First-principles data

HSE06-D3(BJ)//r2SCAN+rVV10 gives tetrakis(dimethylamido)hafnium adsorbed on a full inhibitor layer of aniline (bound by aniline → C6H6N* + H*; 1.4 per nm²) on dehydrated a-SiO2 (1.4 free OH nm⁻², strained and exposed Si) (lateral cell area: 1.45 nm²) (remark: not checked against measurements; one patch of a glass that a learned potential made; the slab has a lower form) a molecular adsorption energy (negative if bound) of -1.84 eV.
r2SCAN+rVV10 predicts that the reaction Ru(tmm)(CO)3 → Ru(tmm)(CO)2* + CO* (Ru(tmm)(CO)3 = tricarbonyl(trimethylenemethane)ruthenium) at a full inhibitor layer of (3-aminopropyl)triethoxysilane (bound by APTES → SiC9H22NO3* + ½ H2; 1.3 per nm²) on clean ruthenium (0001) surface (lateral cell area: 1.57 nm²) (remark: the inhibitors move aside, over an unknown barrier) has a Bader charge of the reacting C atom at the transition state of 0.69 e.
r2SCAN+rVV10 predicts that H2 adsorbed on a-HfO2 substrate with 6.7 OH per nm² after the Ru(DMBD)(CO)3 precursor has reacted to give surface-bound Ru(DMBD)(CO)2 and free CO (lateral cell area: 1.19 nm²) (remark: not checked against measurements; one patch of a glass that a learned potential made; the precursor's own reaction is doubtful) has a molecular adsorption energy (negative if bound) of -0.13 eV.
optB88-vdW//r2SCAN+rVV10 gives tricarbonyl(trimethylenemethane)ruthenium adsorbed on a full inhibitor layer of (dimethylamino)trimethylsilane (bound by SiMe3(NMe2) → SiC5H14N* + ½ H2; 2.0 per nm²), less one molecule per cell, on clean copper (100) surface (lateral cell area: 1.01 nm²) (remark: not checked against measurements) a molecular adsorption energy (negative if bound) of -0.85 eV.